Calculated properties

HSE06 hybrid DFT gives Sc_{Si}-Ti_{Si} in 4H-silicon carbide (polytype: 4H, charge: 0, electron spin: 1/2, sites: quasi-cubic Si + quasi-cubic Si, symmetry: ~C1) an integrated spin density summed over all C sites of 0.87 electrons, an integrated spin density summed over all Sc sites of 0.10 electrons, an integrated spin density summed over all Si sites of 0.03 electrons and an integrated spin density summed over all Ti sites of 0.00 electrons.
r²SCAN on HSE06 geometries gives Mg on C's site next to interstitial H in C (Fd-3m) (charge +1, spin 1, about C3v symmetry) an integrated spin density summed over all C sites of 1.87 electrons, an integrated spin density summed over all H sites of 0.04 electrons and an integrated spin density summed over all Mg sites of 0.10 electrons.